Q: What does r2SCAN+rVV10 give for the band of the rock of NH2 bonded to Si (mixed with the bend of OH bonded to Si; the lower in wavenumber of 2 such; one mode per cell) on amorphous Si$_{2}$N$_{2}$O surface carrying 1.7 × 10¹⁴ NH$_{2}$, 3.4 × 10¹⁴ OH and 3.4 × 10¹⁴ NH per cm² (1.2 nm² per periodic cell) (remark: one small patch, and a learned potential made the glass)?
A: The share of the named motion in the band is 42 %.

Q: What does ωB97M(2)//PBE0-D3(BJ) give for the gas-phase reaction SiMe3(NMe2) + NH3 → SiMe2(NH2)(NMe2) + CH4 (remark: not checked against measurements; the barrier from the reactants' complex may be much higher)?
A: The activation enthalpy at 298 K (one step, from separated reactants) is 213.9 kJ/mol.

Q: What does r2SCAN+rVV10 on rescaled rev-vdW-DF2 geometries give for I in place of one Cu atom 2.5 Å below the Cu(110) surface (remark: the same calculation in rev-vdW-DF2 missed its lab check on pure metals; metastable, as a structure with a displaced host atom lies lower)?
A: The substitution energy (I taken from gaseous HI minus ½ H2, Cu returned to solid Cu) is 2.76 eV and the segregation energy (from the like site 3.7 Å deep, negative if this site is favored) is -0.08 eV.

Q: What does PBEsol ΔSCF on r2SCAN+rVV10 geometries give for an O atom (bonded to C, and to Si of the surface; accepting an H bond from O) of intact adsorbed acetylacetone (enol) on bare β-Si3N4(0001) (coverage 0.67 per nm²) (remark: its lab check passed, but had no case like this; the surface is metastable, as it has a lower form; at best metastable, as a reacted form is lower)?
A: The core-level O 1s binding energy (from the vacuum level of the adsorbate-free surface, calibrated to one measured line) is 538.15 eV.

Q: What does PBE0-D3(BJ)//ωB97X-D3(BJ) give for the gas-phase dissociative ionization e⁻ + Mn(MeCp)(CO)2 → Mn(CO)2 + MeCp⁺ + 2 e⁻ (remark: not checked against measurements; a ground state's spin is unsure)?
A: The thermochemical threshold energy at 0 K is 11.21 eV.

Q: What does DD-r2SCAN give for the vacancy-vacancy pair (V$_\text{Si}$–V$_\text{C}$) in 3C-SiC (F$\bar{4}$3m) (lowest-energy configuration for each charge state) (remark: not checked against measurements)?
A: The lowest principal value of the elastic dipole (positive if it expands the crystal) (charge 0) is -5.6 eV, the middle principal value of the elastic dipole (positive if it expands the crystal) (charge 0) is -5.6 eV and the highest principal value of the elastic dipole (positive if it expands the crystal) (charge 0) is 5.5 eV.

Q: What does ωB97M-V/SMD//B3LYP-D4 give for the second transition state in the aqueous cleavage of the Si-Si bond of Si(OSiH3)(SiH3)2-SiH3 (a cluster model of silicon under its native oxide) by HF (3 further explicit waters, etchant at 1 mol/L, associative path; at this point: Si-Si breaks and 2 H transfers)?
A: The Si-Si Wiberg bond order (bond to the leaving group) is 0.09, the intrinsic atomic orbital charge on the central Si is 1.05 e and the intrinsic atomic orbital charge on the leaving Si is -0.22 e.

Q: What does ωB97M-V//PBE0-D3(BJ) give for the gas-phase reaction Y(OtBu)3 → Y(OH)(OtBu)2 + Me2C=CH2 (remark: not checked against measurements)?
A: The reaction enthalpy at 298 K is 65.1 kJ/mol, the Gibbs energy of reaction at 298 K and 1 bar is 12 kJ/mol, the Gibbs energy of reaction at 500 K and 1 bar is -28 kJ/mol and the Gibbs energy of reaction at 700 K and 1 bar is -67 kJ/mol.